Simulation summary

DFT-PBEsol gives orthorhombic ordered Sc0.8In0.2N (Immm) a lowest q = 0 optical phonon frequency ν_opt (minus sign if imaginary) of 119.5 cm⁻¹.
SevenNet-l3i5+D3(BJ) (machine-learned potential) predicts that monoclinic Cu2InAlO4 (C2/m) has a lowest q = 0 optical phonon frequency ν_opt (minus sign if imaginary) of 103.5 cm⁻¹.
PET-OMat-S (machine-learned potential) gives rhombohedral CdMnSeTe (R3m) (remark: not the ground state) a lowest q = 0 optical phonon frequency ν_opt (minus sign if imaginary) of 32.86 cm⁻¹.
PET-OMAD-S (machine-learned potential) predicts that tetragonal RhCuAl4 (I422) has a lowest q = 0 optical phonon frequency ν_opt (minus sign if imaginary) of 130.5 cm⁻¹.
DFT (LDA) gives monoclinic TiSnS4 (C2/m) a lowest q = 0 optical phonon frequency ν_opt (minus sign if imaginary) of -77.51 cm⁻¹.
DFT-PBEsol gives monoclinic Ir4ZnAlB4 (C2/m) a lowest q = 0 optical phonon frequency ν_opt (minus sign if imaginary) of 63.38 cm⁻¹.
PET-OMat-S (machine-learned potential) predicts that orthorhombic Ta2CSe (Imm2) has a lowest q = 0 optical phonon frequency ν_opt (minus sign if imaginary) of 88.59 cm⁻¹.
DFT (LDA) gives rhombohedral ScAlO3 (R3c) a lowest q = 0 optical phonon frequency ν_opt (minus sign if imaginary) of 244.5 cm⁻¹, an orientationally averaged electronic relative permittivity ε_r,∞ of 4.225, a directionally averaged long-wavelength refractive index of 2.055 and a birefringence Δn (n_e − n_o) of -0.064.
PET-OMat-S (machine-learned potential) gives trigonal GaAlNP (P3m1) a lowest q = 0 optical phonon frequency ν_opt (minus sign if imaginary) of 121.3 cm⁻¹.
DFT-PBEsol gives Nb2AsP (Imm2) a lowest q = 0 optical phonon frequency ν_opt (minus sign if imaginary) of 159.8 cm⁻¹.
SevenNet-l3i5 (machine-learned potential) predicts that trigonal Ti2VCN2 (P3m1) has a lowest q = 0 optical phonon frequency ν_opt (minus sign if imaginary) of 158.1 cm⁻¹.
DFT-PBEsol gives orthorhombic TiSiO4 (Pmc21) a lowest q = 0 optical phonon frequency ν_opt (minus sign if imaginary) of 36.54 cm⁻¹, an orientationally averaged electronic relative permittivity ε_r,∞ of 2.736 and a directionally averaged long-wavelength refractive index of 1.654.
PET-MAD-S 1.6 (machine-learned potential) gives orthorhombic ordered Hf0.5Ti0.5Si2 (F222) a lowest q = 0 optical phonon frequency ν_opt (minus sign if imaginary) of 153.7 cm⁻¹.
SevenNet-l3i5+D3(BJ) (machine-learned potential) gives monoclinic BiSb3Se4Te2 (Pm) a lowest q = 0 optical phonon frequency ν_opt (minus sign if imaginary) of 36.82 cm⁻¹.
DFT-PBE predicts that hexagonal BaAl2P2 (P63/mmc) has a lowest q = 0 optical phonon frequency ν_opt (minus sign if imaginary) of 43.39 cm⁻¹.
PBE+D3(BJ) gives hexagonal ordered In0.5Ga0.5Se (P63mc) a lowest q = 0 optical phonon frequency ν_opt (minus sign if imaginary) of 17.74 cm⁻¹.
MACE-MPA-0 (machine-learned potential) gives monoclinic NbReGe4 (C2/m) a lowest q = 0 optical phonon frequency ν_opt (minus sign if imaginary) of 89.20 cm⁻¹.
MEAM (force field) gives FeNi4 (Immm) a lowest q = 0 optical phonon frequency ν_opt (minus sign if imaginary) of 129.2 cm⁻¹.
DFT-PBE predicts that rhombohedral ordered Sn0.5Ge0.25Si0.25 (R3m) has a lowest q = 0 optical phonon frequency ν_opt (minus sign if imaginary) of 45.76 cm⁻¹.
DFT-PBEsol predicts that monoclinic AgCu2Al3O6 (C2/m) has a lowest q = 0 optical phonon frequency ν_opt (minus sign if imaginary) of 77.38 cm⁻¹.
PET-OMat-S (machine-learned potential) gives orthorhombic Cs2ZrPAs (Immm) (remark: doubtful: it relaxed to a cell whose proportions differ from the given one's by over 8%) a lowest q = 0 optical phonon frequency ν_opt (minus sign if imaginary) of 59.87 cm⁻¹.
PET-MAD-S 1.6 (machine-learned potential) gives orthorhombic WIrO4 (Cmmm) a lowest q = 0 optical phonon frequency ν_opt (minus sign if imaginary) of 103.3 cm⁻¹.
DFT-PBEsol gives tetragonal ordered Si1.5Ge0.5C (I-4m2) a lowest q = 0 optical phonon frequency ν_opt (minus sign if imaginary) of 113.7 cm⁻¹.
MACE-MPA-0+D3(BJ) (machine-learned potential) gives hexagonal MoSeTe (P63mc) a lowest q = 0 optical phonon frequency ν_opt (minus sign if imaginary) of 21.10 cm⁻¹.
MACE-MPA-0 (machine-learned potential) predicts that rhombohedral AgCu3O2 (R-3m) has a lowest q = 0 optical phonon frequency ν_opt (minus sign if imaginary) of 57.32 cm⁻¹.
MACE-MPA-0 (machine-learned potential) predicts that trigonal EuGaAl2As (P3m1) has a lowest q = 0 optical phonon frequency ν_opt (minus sign if imaginary) of 73.59 cm⁻¹.
PET-MAD-S 1.6 (machine-learned potential) gives orthorhombic TiMo2RuN2 (Imm2) a lowest q = 0 optical phonon frequency ν_opt (minus sign if imaginary) of -46.63 cm⁻¹.
PET-OMat-S (machine-learned potential) predicts that monoclinic Ga3Sn (Cm) has a lowest q = 0 optical phonon frequency ν_opt (minus sign if imaginary) of 55.42 cm⁻¹.
DFT-PBE gives monoclinic BiSbSeTe2 (Cm) a lowest q = 0 optical phonon frequency ν_opt (minus sign if imaginary) of 31.97 cm⁻¹.
EAM (force field) predicts that orthorhombic Co2PtPd (Pmmm) has a lowest q = 0 optical phonon frequency ν_opt (minus sign if imaginary) of 87.42 cm⁻¹.
PET-OMat-S (machine-learned potential) predicts that orthorhombic RuNiGe2 (Pmn21) has a lowest q = 0 optical phonon frequency ν_opt (minus sign if imaginary) of 95.74 cm⁻¹.
BLYP gives trigonal Al2NP (P3m1) a lowest q = 0 optical phonon frequency ν_opt (minus sign if imaginary) of 155.1 cm⁻¹.